* m-zirconium(IV) oxide, Pd dopant on a Zr site (Pd(Zr)), charge -3, spin 1/2, about C1 symmetry, nucleus: Zr with 7 O at 1.96 to 2.31 Å, 3.69 Å from the atom with the most spin: DD-PBE0 on HSE06 geometries (remark: hardly checked against measurements for such a metal; the isotropic part is numerically unsure by about 3 MHz; the isotropic part lacks core polarization) ⁹¹Zr Fermi contact term A_iso -2.20 MHz